DFT results

| compound | space group | case | method | remark | result |
|---|---|---|---|---|---|
| VSSe | P3m1 | sheet, 3 layers | SCAN | - | density of states N(E) averaged over approximately EF ± 0.2 eV 0.736 states/eV per atom |
| Ga3Te2Se | Cm | - | MACE-MPA-0+D3(BJ) (machine-learned potential) | - | bulk modulus B 28 GPa |
| Ti4S2Se3Te3 | P3m1 | substitutional As impurity at the Te site (site 3 of 3), 1/9 substitution | PET-OMat-S (machine-learned potential) | doubtful: it includes the strain energy of another functional's geometry | substitution energy E_sub 1.1 eV |
| TiRuNiGa | P4mm | (110) surface, 4.3 Å film | PBE | - | work function 4.5 eV |